Calculated properties

## PtCuAl3 (space group P3m1)
GGA-PBE results
unit-cell parameter a: 4.240 Å
cell length c: 5.071 Å
ρ_calc: 7.143 g/cm^3
⟨dNN⟩: 2.493 Å
shortest Al nearest-neighbour distance: 2.457 Å
distance from Al to its farthest first-shell neighbor: 3.091 Å

## Cu4InBi (space group P-6m2)
r²SCAN results
unit-cell parameter a: 4.516 Å
cell length c: 5.662 Å
ρ_calc: 9.598 g/cm^3
⟨dNN⟩: 2.554 Å
shortest In nearest-neighbour distance: 2.607 Å
distance from In to its farthest first-shell neighbor: 2.880 Å

## LiAgB2H8 (space group P3m1)
GGA-PBEsol results
unit-cell parameter a: 4.207 Å
cell length c: 7.490 Å
ρ_calc: 2.090 g/cm^3
⟨dNN⟩: 1.350 Å

## BaCdS2 (space group R-3m), at 6 GPa
GGA-PBE results
unit-cell parameter a: 4.151 Å
cell length c: 19.36 Å
ρ_calc: 5.414 g/cm^3
⟨dNN⟩: 2.826 Å
average S-site bond length (6 nearest neighbors): 2.896 Å